Relaxed structures from a DFT study of the aqueous cleavage of the Si-O bond of Si(OH)2F-OSiH3 (a cluster model of SiO2) by water; 2 further explicit waters

They can include metastable forms and fragments. Learned potentials proposed many of the starting structures.

The reactants' complex (1 F, 11 H, 6 O and 2 Si atoms, singlet), relaxed in B3LYP-D4 in a continuum of water:
20
pbc="F F F"
O 1.234 1.894 0.053
Si 0.574 1.43 -1.349
O -0.962 1.879 -1.574
F 1.386 2.217 -2.495
O 0.762 -0.158 -1.602
Si 1.553 -1.572 -1.3
O 1.011 0.209 2.08
O -2.751 0.856 0.094
O -1.327 -1.113 1.433
H 1.182 1.272 0.837
H -1.657 1.519 -0.949
H 2.745 -1.319 -0.458
H 0.627 -2.491 -0.596
H 1.963 -2.165 -2.593
H 1.739 -0.431 2.116
H 0.203 -0.326 1.889
H -3.03 1.503 0.76
H -2.285 0.15 0.602
H -1.798 -1.48 2.199
H -1.168 -1.875 0.85

The products' complex (1 F, 11 H, 6 O and 2 Si atoms, singlet), relaxed in B3LYP-D4 in a continuum of water:
20
pbc="F F F"
O -2.01 0.231 1.532
Si -1.267 1.623 1.136
O 0.316 1.618 1.493
F -1.948 2.724 2.084
O -0.845 -1.642 -0.071
Si 0.371 -2.639 0.468
O -1.567 2.104 -0.39
O 2.008 0.917 -0.525
O -0.256 0.24 -1.908
H -1.69 -0.56 1.031
H 0.972 1.403 0.784
H 1.628 -1.875 0.667
H 0.623 -3.736 -0.498
H -0.099 -3.195 1.757
H -1.195 1.527 -1.101
H -0.656 -1.057 -0.852
H 2.551 0.15 -0.278
H 2.637 1.591 -0.828
H -0.237 0.106 -2.868
H 0.663 0.47 -1.632

An intermediate (1 F, 11 H, 6 O and 2 Si atoms, singlet), relaxed in B3LYP-D4 in a continuum of water:
20
pbc="F F F"
O -0.118 1.801 0.106
Si -0.883 0.289 0.975
O -1.681 -0.045 -0.456
F -1.569 -1.044 1.783
O 0.666 -0.257 1.121
Si 1.402 -1.656 1.582
O -1.511 1.398 2.035
O 1.534 1.298 -1.804
O -0.167 -0.592 -2.724
H -0.74 2.47 -0.224
H -2.298 -0.79 -0.387
H 2.849 -1.5 1.303
H 0.875 -2.808 0.81
H 1.209 -1.906 3.031
H 2.353 0.888 -1.485
H -2.076 1.011 2.72
H 1.027 0.571 -2.253
H 0.564 1.618 -0.636
H -0.653 -0.331 -3.521
H -0.783 -0.413 -1.975

An intermediate (1 F, 11 H, 6 O and 2 Si atoms, singlet), relaxed in B3LYP-D4 in a continuum of water:
20
pbc="F F F"
O 1.757 0.045 1.852
Si 0.17 0.243 1.357
O -1.011 -0.899 1.682
F -0.209 1.105 2.819
O 0.566 -0.64 -0.144
Si 2.048 -1.089 -0.73
O -1.906 1.405 -1.688
O -1.374 -1.046 -1.63
O -0.257 1.598 0.439
H 1.967 0.458 2.702
H -1.514 -0.705 2.486
H 1.791 -1.65 -2.081
H 2.966 0.066 -0.862
H 2.682 -2.14 0.101
H -1.536 1.854 -2.465
H -1.279 1.594 -0.938
H -0.542 -0.942 -0.963
H -2.076 -1.542 -1.171
H -0.541 2.344 0.989
H -1.7 -0.059 -1.755

An intermediate (1 F, 11 H, 6 O and 2 Si atoms, singlet), relaxed in B3LYP-D4 in a continuum of water:
20
pbc="F F F"
O 1.723 -0.023 1.813
Si 0.137 0.286 1.423
O -1.055 -0.84 1.686
F -0.175 1.138 2.862
O 0.535 -0.669 -0.154
Si 2.068 -1.094 -0.734
O -1.963 1.483 -1.688
O -1.397 -1.138 -1.693
O -0.22 1.602 0.449
H 2.041 0.378 2.635
H -1.588 -0.668 2.477
H 1.799 -1.629 -2.088
H 2.925 0.103 -0.821
H 2.671 -2.143 0.11
H -1.593 1.96 -2.447
H -1.309 1.607 -0.959
H -0.282 -0.901 -0.767
H -2.107 -1.634 -1.256
H -0.473 2.391 0.952
H -1.739 -0.209 -1.801
